Crystal & Space group & Method & Result \\
\hline
intermetallic Ag6AuZn & Amm2 & r2SCAN meta-GGA & interband ε2 (3 eV) 2.0; interband ε2 (5 eV) 3.9 \\
Sc4SbPTe2 & P2/m & r2SCAN meta-GGA & interband ε2 (0.5 eV) 8.6; interband ε2 (0.75 eV) 3.5; interband ε2 (1 eV) 8.3; interband ε2 (1.25 eV) 9.8; interband ε2 (1.5 eV) 9.8; interband ε2 (2 eV) 9.5 \\
Ti6AuAs2 & P-62m & r2SCAN meta-GGA & interband ε2 (0.5 eV) 55; interband ε2 (0.75 eV) 39; interband ε2 (1 eV) 36; interband ε2 (1.25 eV) 40; interband ε2 (1.5 eV) 34; interband ε2 (2 eV) 21 \\
lanthanum manganese carbide (LaMnC) & P4/nmm & r2SCAN+rVV10 & interband ε2 (3 eV) 11; interband ε2 (5 eV) 9.6 \\
yttrium nickel silver germanide (Y2Ni4AgGe3) & P-4m2 & r2SCAN meta-GGA & interband ε2 (0.5 eV) 73; interband ε2 (0.75 eV) 36; interband ε2 (1 eV) 25; interband ε2 (1.25 eV) 18; interband ε2 (1.5 eV) 17; interband ε2 (2 eV) 16 \\
rock-salt HoSe & Fm-3m & r2SCAN meta-GGA & interband ε2 (3 eV) 1.4; interband ε2 (5 eV) 5.1 \\
intermetallic Ca5LaPd6 & Cmmm & r2SCAN meta-GGA & interband ε2 (0.5 eV) 47; interband ε2 (0.75 eV) 46; interband ε2 (1 eV) 41; interband ε2 (1.25 eV) 30; interband ε2 (1.5 eV) 23; interband ε2 (2 eV) 10 \\
Mn2PdS4 & Fd-3m & r2SCAN meta-GGA & interband ε2 (0.5 eV) 33; interband ε2 (0.75 eV) 27; interband ε2 (1 eV) 23; interband ε2 (1.25 eV) 20; interband ε2 (1.5 eV) 15; interband ε2 (2 eV) 11 \\
intermetallic Ba2PtCuZn6 & R-3m & r2SCAN meta-GGA & interband ε2 (3 eV) 10; interband ε2 (5 eV) 4.3 \\
ytterbium manganese silicide (YbMnSi) & Pnma & r2SCAN meta-GGA & interband ε2 (0.5 eV) 48; interband ε2 (0.75 eV) 25; interband ε2 (1 eV) 19; interband ε2 (1.25 eV) 16; interband ε2 (1.5 eV) 18; interband ε2 (2 eV) 20 \\
intermetallic Ti2Ni2Rh & P4/mbm & r2SCAN meta-GGA & interband ε2 (3 eV) 26; interband ε2 (5 eV) 9.2 \\
intermetallic Pd3Ag2Ga & Cmmm & r2SCAN meta-GGA & interband ε2 (3 eV) 8.6; interband ε2 (5 eV) 5.2 \\